- Ga₁₃Ge₂ in R3̄m: PET-OMAD-S (machine-learned potential) single-crystal elastic constant C44 17.23 GPa, VRH Poisson's ratio 0.313, longitudinal sound velocity vl (polycrystalline) 3.666 km s⁻¹, transverse sound velocity vt of the polycrystalline aggregate 1.914 km s⁻¹, Debye temperature (elastic) 223.2 K